Calculated properties

| compound | system | theory | remark | lattice thermal conductivity at 300 K (1e17 defects/cm³) [W/(m K)] | lattice thermal conductivity at 300 K (1e18 defects/cm³) [W/(m K)] | lattice thermal conductivity at 300 K (1e19 defects/cm³) [W/(m K)] | lattice thermal conductivity at 300 K (1e20 defects/cm³) [W/(m K)] |
|---|---|---|---|---|---|---|---|
| zincblende silicon carbide | substitutional Li impurity at the C site, q = +3, off-site relaxation to a geometry resembling Li_i + neighboring vacancy, w/o free-carrier scattering | HSE06 (partly with r2SCAN force constants) + T-matrix and Boltzmann transport | the same calculation in r2SCAN missed its lab check on dopants that give free carriers; the defect's scattering is probably a little low; may not be converged in the phonon mesh; from a small supercell, whose images affect the defect strongly | 538 | 515 | 404 | 216 |